When Ca₆Mg₂CN (P4/mmm) (at 1 GPa) is calculated with optPBE-vdW, the density of states within about 0.2 eV of the Fermi level is 0.922 states/eV per atom.